{"compound": "Ge₂SiN₄", "space_group": "Cc", "system": "-3% isotropic strain within the (010) plane", "method": "optB86b-vdW", "remark": "doubtful", "hole mass (harmonic mean over directions) [m_e]": 1.216}